{"formula": "amorphous boron-carbon (43 at.% B and 57 at.% C, mass density 3.048 g cm⁻³)", "xc": "r²SCAN+rVV10", "remark": "a learned potential made the glass", "Young modulus [GPa]": 578, "⟨CN⟩": 4.49, "avg. bond length [Å]": 1.614, "formation energy [eV atom⁻¹]": 0.491, "pressure (p) [GPa]": 25}
{"formula": "a-Si₂₄.₇Y₁₂.₆Al₄.₆O₂₃.₈N₃₄.₃", "xc": "r²SCAN", "remark": "a learned potential made the glass", "static relative permittivity": 11.8}
{"formula": "amorphous Ti79Bi21 oxide", "xc": "r²SCAN+rVV10", "remark": "a learned potential made the glass", "mass per unit volume [g/cm^3]": 5.309, "Young modulus [GPa]": 103, "average cation coordination number": 5.77, "avg. bond length [Å]": 2.047, "formation energy [eV atom⁻¹]": -2.95}
{"formula": "a-B₀.₃₃₈C₀.₃₂₃N₀.₃₃₈:H (35 at.% H, mass density 2.696 g cm⁻³)", "xc": "r²SCAN with HSE06's shift", "remark": "a learned potential made the glass; this method failed a lab check: refractive index", "n at 633 nm": 2.194}
{"formula": "a-Al₁₈.₈Si₁₈.₈O₅₅.₅N₆.₉", "xc": "r²SCAN", "remark": "a learned potential made the glass", "static relative permittivity": 6.64}
{"formula": "amorphous Si54B31P15 oxide", "xc": "r²SCAN", "remark": "a learned potential made the glass", "static relative permittivity": 3.84}
{"formula": "a-Si₂₆.₇Mg₁₇O₂₈.₁N₂₈.₁", "xc": "r²SCAN with HSE06's shift", "remark": "a learned potential made the glass", "calculated Tauc-plot optical bandgap [eV]": 4.81, "n at 633 nm": 1.821}
{"formula": "amorphous germanium-arsenic-sulfur (36 at.% Ge, 19 at.% As and 45 at.% S)", "xc": "r²SCAN+D3", "remark": "a learned potential made the glass", "formation energy [eV atom⁻¹]": -0.142}
{"formula": "a-Ta-Nb-La-O (cation ratio Ta:Nb:La = 50:35:15)", "xc": "r²SCAN", "remark": "a learned potential made the glass", "static relative permittivity": 19.8}
{"formula": "iron-boron-phosphorus amorphous alloy (68 at.% Fe, 22 at.% B and 10 at.% P)", "xc": "r²SCAN", "remark": "a learned potential made the glass", "mass per unit volume [g/cm^3]": 6.983, "⟨CN⟩": 11.8, "avg. bond length [Å]": 2.437, "formation energy [eV atom⁻¹]": -0.0754}
{"formula": "amorphous Si73La20Ta7 oxide", "xc": "a learned potential", "density (d) [g/cm^3]": 3.409, "number density of atoms [atoms/nm³]": 65.61, "average cation coordination number": 4.625}
{"formula": "amorphous B48N39C8H5 at 3.013 g/cm³", "xc": "r²SCAN with HSE06's shift", "remark": "a learned potential made the glass; this method failed a lab check: refractive index", "n at 633 nm": 2.508}
{"formula": "amorphous B38Y34Si28 oxynitride with 20% N", "xc": "r²SCAN+rVV10", "remark": "a learned potential made the glass", "mass per unit volume [g/cm^3]": 3.586, "Young modulus [GPa]": 88.0, "average cation coordination number": 4.51, "avg. bond length [Å]": 1.932, "formation energy [eV atom⁻¹]": -2.76}
{"formula": "amorphous Si45Y35B20 oxynitride with 20% N", "xc": "r²SCAN", "remark": "a learned potential made the glass", "static relative permittivity": 9.82}
{"formula": "a-La-Hf-Pb-O (cation ratio La:Hf:Pb = 50:28:22)", "xc": "r²SCAN with HSE06's shift", "remark": "a learned potential made the glass", "calculated Tauc-plot optical bandgap [eV]": 3.43, "n at 633 nm": 2.177}
{"formula": "a-Si-B-P-Al-O (cation ratio Si:B:P:Al = 50:22:21:7)", "xc": "r²SCAN with HSE06's shift", "remark": "a learned potential made the glass", "calculated Tauc-plot optical bandgap [eV]": 7.70, "n at 633 nm": 1.490}